{"compound": "AgGaTeSe", "space_group": "I212121, No. 24", "method": "r2SCAN and r2SCAN+rVV10", "remark": "signs depend on the cell's orientation", "ions' part of the Pockels coefficient (r41) [pm/V]": -0.84, "ions' part of the Pockels coefficient (r52) [pm/V]": -0.69, "ions' part of the Pockels coefficient (r63) [pm/V]": -0.19}
{"compound": "AgCu2VSe4", "space_group": "P-42m", "system": "holes", "method": "r2SCAN + spin-orbit coupling", "remark": "The undoped crystal's own electrons and holes change the coefficient by 10 μV/K or more up to 10¹⁹ per cm³ at 900 K, and the second set's often at heavier doping and lower temperature too. Those values hang on the gap, and on giving electrons and holes the same relaxation time. r2SCAN usually makes a gap too narrow. HSE06 gives these bands a gap of 1.59 eV", "Seebeck coefficient at 300 K (doping 1e+18 per cm³) [μV/K]": 540, "Seebeck coefficient at 300 K (doping 1e+19 per cm³) [μV/K]": 345, "Seebeck coefficient at 300 K (doping 1e+20 per cm³) [μV/K]": 169, "Seebeck coefficient at 300 K (doping 1e+21 per cm³) [μV/K]": 58}
{"compound": "Mo2C", "space_group": "Pbcn, No. 60", "system": "1s core orbital of carbon", "method": "hybrid DFT (HSE06)", "binding energy from the Fermi level [eV]": 283.13}
{"compound": "CaZnOS", "space_group": "P63mc, No. 186", "method": "DFT (r2SCAN)", "remark": "signs depend on the cell's orientation", "piezoelectric stress coefficient (e15) [C/m²]": 0.54, "piezoelectric stress coefficient (e31) [C/m²]": 0.67, "piezoelectric stress coefficient (e33) [C/m²]": -0.40}